DFT results

Q: What does transition-state theory on HSE06-D3(BJ)//r²SCAN+rVV10 give for the reaction O-H* + Ru(EtCp)2 → O-Ru(EtCp)* + EtCpH (Ru(EtCp)2 = bis(ethylcyclopentadienyl)ruthenium) at a full inhibitor layer of dichlorodimethylsilane (bound by SiMe2Cl2 + H* → SiC2H6Cl* + HCl; 2.8 per nm²), less one molecule per cell, on amorphous SiO2 film surface with an areal OH density of 4.1/nm² (1.45 nm² cell, gas at 10 Pa) (remark: not checked against measurements; one patch of a glass that a learned potential made; the slab has a lower form; with estimated vibrations)?
A: The log10 of the net rate per site in s⁻¹, ignoring competing reactions (150 °C) is -26.4, the log10 of the net rate per site in s⁻¹, ignoring competing reactions (250 °C) is -22.0 and the log10 of the net rate per site in s⁻¹, ignoring competing reactions (350 °C) is -19.0.